optPBE-vdW run on Ir2NbZr2 (Immm) (remark: doubtful: the average over energy may be far from the value at the Fermi level itself, and can even change the other way) finished: density of states within about 0.2 eV of the Fermi energy = 0.923 states/eV per atom
MACE-MPA-0 (machine-learned potential) run on Cu4NbPt (F-43m), (110) in-plane biaxial strain of +1.6% (remark: without LO-TO splitting) finished: maximum zone-center phonon frequency (no LO-TO splitting) = 309 cm⁻¹
mBEEF run on CLaLuN2O2 (P3m1) (remark: doubtful) finished: electron effective mass m* = 2.69 m_0
AM05 run on AlIn2N3 (P3m1), -1% [0001] uniaxial strain finished: calculated bandgap energy = 0.4 eV
GGA-PBEsol run on CuAu-ordered Ga0.5Al0.5As (P-4m2), pressure: 8 GPa finished: softest optical mode frequency at q = 0 (negative if unstable) = 62.45 cm⁻¹, mean phonon thermal conductivity κph at a temperature of 300 K = 32.98 W m⁻¹ K⁻¹, κL (⊥ c, 300 K) = 33.05 W m⁻¹ K⁻¹, average κL at 300 K (isotopically pure) = 33.36 W m⁻¹ K⁻¹ [experiment: Ga0.5Al0.5As (alloy, F-43m) at ambient pressure: thermal conductivity = 11 W/(m K) (alloy)]
r²SCAN run on As8GeMg4Sn3 (P1) finished: cell volume per atom = 27 Å³ per atom
PET-OMat-S (machine-learned potential) run on NiSi2Ti2 (P4/mbm) finished: elastic tensor component C44 = 124.0 GPa, VRH Poisson's ratio = 0.237, polycrystalline longitudinal sound velocity = 7.500 km s⁻¹, polycrystalline transverse sound velocity = 4.401 km s⁻¹, ΘD (elastic) = 603.0 K
r²SCAN run on TiWSi (Pnma) finished: formation energy = -0.6 eV per atom